With rev-vdW-DF2, we obtain for Rh(acac)(cod) adsorbed on Rh(111) precovered with 15.9 Zn per nm² (1.57 nm² cell, acac: acetylacetonate, cod: 1,5-cyclooctadiene) a longest C-C bond length within the adsorbate of 1.54 Å, a Rh-O bond length within the adsorbate of 2.05 Å, a C-O bond length within the adsorbate of 1.28 Å and a longest Rh-C bond length within the adsorbate of 2.13 Å.